{"compound": "trigonal Mg-Y-Rh compound MgY₂Rh₃", "space_group": "P-3m1", "system": "Pd dopant on a Rh site (next to 4 Mg and 4 Y), 1 in 18", "method": "r2SCAN", "lattice constant a [Å]": 4.701, "lattice constant c [Å]": 11.50, "mean distance from the doped site to its 8 nearest neighbours [Å]": 2.876, "change in volume per atom [%]": 0.408}
{"compound": "Ta3W2Mo2", "space_group": "P-1", "system": "(100) surface, 8.1 Å film", "method": "MACE-MPA-0 (machine-learned potential)", "surface energy [J/m2]": 3.19}
{"compound": "tetragonal HfZr₄C₄ (hafnium zirconium carbide)", "space_group": "I4/m", "system": "neutral C vacancy, 36-atom cell", "method": "r2SCAN", "density of states within about 0.4 eV of the Fermi level [states/eV per atom]": 0.314}
{"compound": "(100)-oriented monoclinic Mn-Pt-Cu compound MnPt₂Cu₆ surface", "space_group": "C2/m", "system": "5.3 Å film", "method": "PET-OMat-S (machine-learned potential)", "remark": "not the ground state", "surface energy [J/m2]": 1.69}
{"compound": "rhombohedral LiNi₂IO₆", "space_group": "R3", "system": "neutral Ni vacancy (site 1 of 2), 40-atom cell", "method": "PBEsol", "theoretical gap between filled and empty levels [eV]": 0.000}
{"compound": "monoclinic Ca₂Fe₂Ge₂N", "space_group": "C2/m", "method": "PBEsol", "density of states within about 0.4 eV of the Fermi level [states/eV per atom]": 0.505}
{"compound": "(010)-oriented orthorhombic Ta-V-Mo compound Ta₃V₂Mo₃ surface", "space_group": "Immm", "system": "4.5 Å film", "method": "PBEsol", "work function [eV]": 4.61}
{"compound": "PtSSe", "system": "Br dopant on a Se site in a sheet, 1 in 12", "method": "MACE-MPA-0 (machine-learned potential)", "substitution energy [eV]": 0.15}
{"compound": "Zr2AgAl2", "space_group": "P4/mbm", "system": "neutral Zr vacancy, 40-atom cell, from the pure elements", "method": "optB88-vdW", "remark": "doubtful: it includes the strain energy of another functional's geometry", "formation energy [eV]": 2.73}
{"compound": "Zn2InSiAs4", "space_group": "Fmm2", "method": "TASK", "density of states within about 0.4 eV of the Fermi level [states/eV per atom]": 0.370}
{"compound": "(110)-oriented monoclinic Ge₂SnTe₄ surface", "space_group": "C2/m", "system": "7.7 Å film", "method": "PBEsol", "density of states within about 0.2 eV of the Fermi level [states/eV per atom]": 0.343}
{"compound": "triclinic K₂AuI₂Br₃", "space_group": "P1", "method": "PBEsol", "formation energy [eV/atom]": -1.04}
{"compound": "orthorhombic LuCoH₃ (lutetium cobalt hydride)", "space_group": "Cmcm", "system": "(100) slab, 3.5 Å film", "method": "HSE06", "electron affinity [eV]": 1.95}
{"compound": "monoclinic Hf₃TiZr₈N₄ (hafnium titanium zirconium nitride)", "space_group": "C2/m", "method": "optB88-vdW", "remark": "doubtful: it includes the strain energy of another functional's geometry", "energy of mixing from HfZr2N and TiZr2N in the Immm structure [meV/atom]": 7.431}
{"compound": "tetragonal Ru-Ni-Cu compound RuNi₆Cu", "space_group": "P4/mmm", "system": "neutral antisite Cu on the Ru sublattice, 32-atom cell, from the pure elements", "method": "PBEsol", "formation energy [eV]": -0.29}
{"compound": "monoclinic PbGe₃STe₂Se", "space_group": "Cm", "method": "PET-OMat-S (machine-learned potential)", "elastic Debye temperature [K]": 169.4}
{"compound": "Ti3Al7", "space_group": "C2/m", "system": "(110) surface, 3.7 Å film", "method": "r2SCAN", "surface energy [J/m2]": 1.87}
{"compound": "monoclinic Y₂Sc₃In₃N₈ (yttrium scandium indium nitride)", "space_group": "C2/m", "system": "P dopant on a N site (site 3 of 5), 1 in 16", "method": "TASK", "theoretical widest gap near the Fermi level [eV]": 1.654, "theoretical gap between filled and empty levels [eV]": 1.654}
{"compound": "Cd5Zn3S8", "space_group": "P3m1", "system": "In substituting for Cd (site 2 of 5), 1 in 15", "method": "HSE06", "remark": "doubtful: it includes the strain energy of another functional's geometry", "substitution energy [eV]": 1.32}
{"compound": "trigonal InGa₂AlSe₄ (indium gallium aluminum selenide)", "space_group": "P3m1", "method": "HSE06+D3(BJ)", "theoretical widest gap near the Fermi level [eV]": 1.551, "theoretical gap between filled and empty levels [eV]": 1.551}
{"compound": "CoCu6", "space_group": "R-3m", "system": "(10-11) surface, 10.8 Å film", "method": "r2SCAN", "surface energy [J/m2]": 1.86}
{"compound": "In4GaAl3Sb8", "space_group": "P1", "method": "HSE06", "theoretical widest gap near the Fermi level [eV]": 1.007, "theoretical gap between filled and empty levels [eV]": 1.007}
{"compound": "orthorhombic MnZnF₄ (manganese zinc fluoride)", "space_group": "Pnc2", "system": "neutral antisite Zn on the Mn sublattice, 24-atom cell", "method": "r²SCAN+rVV10", "remark": "not the ground state", "net spin moment of the cell [μB]": 15, "largest spin moment on one atom [μB]": 4.418}
{"compound": "tetragonal InAs (indium arsenide)", "space_group": "P4₂/mnm", "system": "neutral H interstitial, 32-atom cell", "method": "PBEsol+D3", "theoretical gap between filled and empty levels [eV]": 0.000}
{"compound": "chalcopyrite MgGeAs₂", "system": "Be dopant on a Mg site, 1 in 10", "method": "MGGAC", "theoretical widest gap near the Fermi level [eV]": 1.925, "theoretical gap between filled and empty levels [eV]": 1.925}
{"compound": "rhombohedral La-Y-Fe compound LaY₂Fe₉", "space_group": "R-3m", "system": "neutral Y vacancy, 36-atom cell, from the pure elements", "method": "PET-OMat-S (machine-learned potential)", "formation energy [eV]": 2.41}
{"compound": "trigonal Ti-Ta-Ru-Al compound Ti₂TaRu₆Al₃", "space_group": "P-3m1", "system": "neutral antisite Ti on the Al sublattice (site 1 of 2), 36-atom cell, from the pure elements", "method": "PBEsol", "formation energy [eV]": -0.18}
{"compound": "(0001)-oriented rhombohedral NdOF surface", "space_group": "R-3m", "system": "13.0 Å film", "method": "HSE06", "largest spin moment on one atom [μB]": 2.901}
{"compound": "tetragonal ordered HgSe₀.₅Te₀.₅", "space_group": "I-42d", "system": "S dopant on a Te site, 1 in 8", "method": "HSE06", "remark": "doubtful: it includes the strain energy of another functional's geometry", "substitution energy [eV]": 0.26}
{"compound": "trigonal TiPt₃Te₈ (titanium platinum telluride)", "space_group": "P-3m1", "system": "neutral antisite Ti on the Pt sublattice (site 1 of 2), 36-atom cell, from the pure elements", "method": "rVV10", "formation energy [eV]": -0.17}
{"compound": "Sc4FeRuPd2", "space_group": "P4/mmm", "method": "WC", "density of states within about 0.4 eV of the Fermi level [states/eV per atom]": 0.451}
{"compound": "CaSnS2", "space_group": "P4/nmm", "system": "(001) surface, 11.4 Å film", "method": "MACE-MPA-0 (machine-learned potential)", "surface energy [J/m2]": 0.13}